| Crystal | Theory | Remark | Result |
|---|---|---|---|
| Immm Nb3B4(011) on top of P63/mmc Sr(0001) | r2SCAN+rVV10 | - | separation work 2.56 J/m^2; shortest interatomic distance across the interface 2.64 Å; ΔΦ (film relative to the substrate) 2.70 eV |
| P63/mmc PdTe(0001) on P-1 CaGe2O5(10-1) | r2SCAN+rVV10 | this method failed a lab check: work of separation | separation work 0.56 J/m^2 |
| Im-3m Cs(111) on top of P63/mmc MoS2(0001) | r2SCAN+rVV10 | this method failed a lab check: work of separation | separation work 0.56 J/m^2 |
| I41/amd Sn(100) on Fd-3m MgAl2O4(110) | r2SCAN+rVV10 | this method failed a lab check: work of separation | separation work 0.64 J/m^2 |
| Fm-3m CdO(100) on top of P63/mmc MoS2(0001) | r2SCAN+rVV10 | - | separation work 0.53 J/m^2; shortest interatomic distance across the interface 3.01 Å; interfacial dipole energy 0.00 eV |
| I-42d ZnSnP2(101) on top of I-42d CdSiAs2(101), coincidence cell 2 | r2SCAN+rVV10 | - | separation work 1.67 J/m^2; shortest interatomic distance across the interface 2.28 Å; dipole at the interface 0.26 eV |
| I4/mmm HfH2(101) on top of I4/mcm KInTe2(100) | r2SCAN+rVV10 | this method failed a lab check: work of separation | separation work 0.67 J/m^2 |
| P4/nmm SnO(001) on top of Ia-3 Mg3P2(100) | r2SCAN+rVV10 | - | separation work 0.30 J/m^2; shortest interatomic distance across the interface 2.85 Å; interfacial dipole energy 0.34 eV |
| P-6m2 MoC(10-10) on top of Pa-3 RuSe2(100) | r2SCAN+rVV10 | this method failed a lab check: work of separation | separation work 1.69 J/m^2 |
| Mo(110) on ScPO4(100) (zircon structure) | r2SCAN+rVV10 | this method failed a lab check: a work of adhesion's change between two substrates | ideal work of separation (W_sep) 1.07 J/m^2; adhesion work (no more than twice the surface energy of the metal) 1.07 J/m^2; angle of contact 133 degrees |
| R-3m As(0001) on Fm-3m ZrO2(111) | r2SCAN+rVV10 | this method failed a lab check: work of separation | separation work 0.53 J/m^2 |
| Fm-3m Rb2O(110) on top of P-4m2 Ga2AsP(100) [zincblende (110)] | r2SCAN+rVV10 | - | separation work 0.97 J/m^2; shortest interatomic distance across the interface 1.79 Å; interfacial dipole energy -1.85 eV |
| I41/amd Sn(101) on Cmce P(010) | r2SCAN+rVV10 | this method failed a lab check: work of separation | separation work 0.51 J/m^2 |
| P6/mmm VB2(10-11) on top of Pmmn RuB2(100) | r2SCAN+rVV10 | - | separation work 3.77 J/m^2; shortest interatomic distance across the interface 1.75 Å; ΔΦ (film relative to the substrate) -0.38 eV |
| P-6m2 NbN(10-10) on P63mc BeO(11-20) | r2SCAN+rVV10 | this method failed a lab check: work of separation | separation work 0.38 J/m^2 |
| P4/mmm MnIr(110) on top of Pm-3m KMgH3(110) | r2SCAN+rVV10 | this method failed a lab check: work of separation | separation work 2.06 J/m^2 |
| R-3m Bi(01-12) on top of Pa-3 MgSe2(100) | r2SCAN+rVV10 | this method failed a lab check: work of separation | separation work 0.47 J/m^2 |
| Pm-3m NiAl(110) on top of P4/nmm LaOF(101) | r2SCAN+rVV10 | this method failed a lab check: work of separation | separation work 1.08 J/m^2 |
| Fm-3m MgSe(100) on Fm-3m SrTe(100) | r2SCAN+rVV10 | - | separation work 0.36 J/m^2; shortest interatomic distance across the interface 2.99 Å; interfacial dipole energy 0.29 eV |
| Pm-3m HoMg(100) on top of I41/a BaWO4(001) | r2SCAN+rVV10 | this method failed a lab check: work of separation | separation work 1.60 J/m^2 |
| Cmcm Sr3Sn2O7(100) on top of Ibam SiS2(010) | r2SCAN+rVV10 | - | separation work 0.27 J/m^2; shortest interatomic distance across the interface 3.28 Å; interfacial dipole energy 0.08 eV |
| C2221 Y3TaO7(110) on top of Fm-3m GeTe(111) | r2SCAN+rVV10 | - | separation work 0.66 J/m^2; shortest interatomic distance across the interface 1.91 Å; interfacial dipole energy -1.03 eV |
| Fm-3m SrSe(100) on top of Fd-3m Lu2Ti2O7(100) | r2SCAN+rVV10 | - | separation work 0.66 J/m^2; shortest interatomic distance across the interface 2.32 Å; interfacial dipole energy -0.78 eV |
| P63/mmc MoS2(0001) on top of P-3m1 MgO2H2(0001) | r2SCAN+rVV10 | - | separation work 0.32 J/m^2; shortest interatomic distance across the interface 2.79 Å; interfacial dipole energy 0.40 eV |
| F-43m AlP(110) on top of P-4m2 InGaP2(112) [zincblende (110)] | r2SCAN+rVV10 | - | separation work 2.05 J/m^2; shortest interatomic distance across the interface 2.37 Å; dipole at the interface 0.06 eV |
| Sb(0001)/Ta-terminated TaN(0001) (ε-TaN type) | r2SCAN+rVV10 | - | ideal work of separation (W_sep) 3.21 J/m^2; adhesion work (no more than twice the surface energy of the metal) 0.60 J/m^2; angle of contact 0 degrees; interface distance d_int 1.85 Å |
| P4/mcc NbTe4(100) on top of Pm-3n V3Sb(110) | r2SCAN+rVV10 | - | separation work 3.11 J/m^2; shortest interatomic distance across the interface 2.58 Å; ΔΦ (film relative to the substrate) 1.08 eV |
| P-4m2 HgCdTe2(100) [zincblende (110)] on F-43m SiGe(110) | r2SCAN+rVV10 | - | separation work 1.23 J/m^2; shortest interatomic distance across the interface 2.43 Å; interfacial dipole energy -0.50 eV |
| Pm-3m SrMg(111) on top of Fm-3m Rh2P(111) | r2SCAN+rVV10 | - | separation work 2.31 J/m^2; shortest interatomic distance across the interface 2.62 Å; ΔΦ (film relative to the substrate) -1.65 eV |
| Co(0001)/ilmenite-structured MgTiO3(10−14) | r2SCAN+rVV10 | this method failed a lab check: a work of adhesion's change between two substrates | ideal work of separation (W_sep) 1.20 J/m^2; adhesion work (no more than twice the surface energy of the metal) 1.20 J/m^2; angle of contact 122 degrees |
| Ir(001)/orthorhombic perovskite-structured LaInO3(100) | r2SCAN+rVV10 | this method failed a lab check: a work of adhesion's change between two substrates | ideal work of separation (W_sep) 2.43 J/m^2; adhesion work (no more than twice the surface energy of the metal) 2.43 J/m^2; angle of contact 108 degrees |
| Cu3Au(111)/scheelite-structured SrMoO4(001) | r2SCAN+rVV10 | this method failed a lab check: a work of adhesion's change between two substrates | ideal work of separation (W_sep) 0.56 J/m^2; adhesion work (no more than twice the surface energy of the metal) 0.56 J/m^2; angle of contact 131 degrees |